Ti5Ru6Al (Immm, No. 71) was studied in PBEsol, where its bulk modulus B_0 equals 232 GPa. Within MACE-MPA-0 (machine-learned potential), Mn4FeNi5 (P2/m, No. 10) is found to have a bulk modulus B_0 of 160 GPa. Within rVV10, PbMn2Br6 (C2/m, No. 12) is found to have a bulk modulus B_0 of 21 GPa. Within PBEsol, Rh2Cu5 (C2/c, No. 15) is found to have a bulk modulus B_0 of 197 GPa. Within HSE06, Hf2WCr3 (R-3m) is found to have a bulk modulus B_0 of 216 GPa. AuGaS2 (Ibam) was studied in HSE06+D3, where its bulk modulus B_0 equals 25 GPa. Ca3RhIn3Ge2 (P-62m, No. 189) was studied in PBEsol, where its bulk modulus B_0 equals 65 GPa. Ru3PtGa4 (R-3m, No. 166) was studied in SevenNet-l3i5 (machine-learned potential), where its bulk modulus B_0 equals 195 GPa. AlIn3N4 (Amm2) was studied in PBEsol, where its bulk modulus B_0 equals 136 GPa. Within PBEsol, Hf2TiSi2 (P4/mbm, No. 127) is found to have a bulk modulus B_0 of 154 GPa. Within PET-OMat-S (machine-learned potential), TiGe2 (P21/m) is found to have a bulk modulus B_0 of 101 GPa. Ba6Au3As2P (Immm, No. 71) was studied in r2SCAN, where its bulk modulus B_0 equals 40 GPa. La3CrO (Pm-3m, No. 221) was studied in r2SCAN, where its bulk modulus B_0 equals 60 GPa. Within PBEsol, FeCoNi3 (I4mm, No. 107) is found to have a bulk modulus B_0 of 221 GPa. Within PET-OMAD-S (machine-learned potential), InGaS2 (P21/m, No. 11) is found to have a bulk modulus B_0 of 15 GPa. Within PBEsol, Pd5AuAl6 (P2/m, No. 10) is found to have a bulk modulus B_0 of 166 GPa. Within r2SCAN, Nb2Co7 (C2/m, No. 12) (remark: doubtful) is found to have a bulk modulus B_0 of 198 GPa. SrAu4ZnIn (I-4m2) was studied in PET-OMAD-S (machine-learned potential), where its bulk modulus B_0 equals 93 GPa. Na2BaSrB2O6 (Cm, No. 8) was studied in SevenNet-l3i5 (machine-learned potential), where its bulk modulus B_0 equals 66 GPa. Within PBEsol, Ga5N2P2Sb (R3m, No. 160) is found to have a bulk modulus B_0 of 84 GPa. Within PET-OMat-S (machine-learned potential), Ag7In2Sn (Cm) is found to have a bulk modulus B_0 of 69 GPa. ZrTi3Pd12 (P-3m1, No. 164) was studied in SevenNet-l3i5 (machine-learned potential), where its bulk modulus B_0 equals 176 GPa. CaRhBi2 (P4/nmm, No. 129) was studied in MACE-MPA-0 (machine-learned potential), where its bulk modulus B_0 equals 40 GPa. Li2ReBr6 (P-31m) was studied in rVV10 (remark: not the ground state), where its bulk modulus B_0 equals 18 GPa. Within MEAM (force field), MnCo3Ni6 (P21/m) is found to have a bulk modulus B_0 of 193 GPa. RhMn3Se8 (P-3m1, No. 164) was studied in rVV10, where its bulk modulus B_0 equals 46 GPa. Within PET-OMat-S (machine-learned potential), Ni5Cu2 (C2/m) is found to have a bulk modulus B_0 of 189 GPa. Within PET-MAD-S 1.6 (machine-learned potential), Sc3TiIr4 (P4/mmm) is found to have a bulk modulus B_0 of 167 GPa. Zr3In2Al (P4/mmm, No. 123) was studied in PET-OMAD-S (machine-learned potential), where its bulk modulus B_0 equals 101 GPa. Ti2FePtSb2 (I-42d) was studied in MACE-MPA-0 (machine-learned potential), where its bulk modulus B_0 equals 160 GPa. MgSc2Pd3 (P4/mmm, No. 123) was studied in r2SCAN, where its bulk modulus B_0 equals 112 GPa. Within PET-OMat-S (machine-learned potential), CsLu2Br7 (Cmmm, No. 65) is found to have a bulk modulus B_0 of 27 GPa.